Calculations on Ca2Ni4GeP3 (P-4m2, #115) with DFT-r2SCAN yield a states at the Fermi level of 0.53 per eV per atom.